First-principles data

Compound	Space group	Method	Formation energy [eV per atom]
RbZnP	P6₃/mmc, hexagonal	TM	-0.4